Computed values

r2SCAN run on ZnZr₃ (P6₃/mmc, #194), at the lattice parameters of MgZr₃ finished: calculated band gap = 0.00 eV
PBEsol run on LuZrCu₂Ga₂ (P-6m2, #187) finished: bulk modulus = 107 GPa
WC run on CaZnGeSe₄ (I-4, #82) finished: hole mass (harmonic mean over directions) = 0.803 m_e
PET-MAD-S 1.6 (machine-learned potential) run on HfCdZn4 (P4/mmm) finished: volume = 16.4 Å³/atom
rVV10 run on HgHBr (P1), on the lattice of HgHI (remark: without LO-TO splitting) finished: top optical phonon = 4296 cm-1
r2SCAN run on Ag₂ScF₅ (Immm, #71), P = 1.5 GPa (remark: without LO-TO splitting) finished: top optical phonon = 533 cm-1
PET-OMat-S (machine-learned potential) run on Ca₂RuGaN (P4/mmm, #123) finished: elastic constant C44 = 42.85 GPa, Poisson's ratio (Hill average) = 0.266, longitudinal speed of sound in a polycrystal = 5.475 km/s, transverse speed of sound in a polycrystal = 3.094 km/s, elastic Debye temperature = 383.9 K
r2SCAN+D3(BJ) run on Bi3SbSe2Te4 (R3m) finished: lowest optical phonon at the zone centre (negative if imaginary) = 15.93 cm⁻¹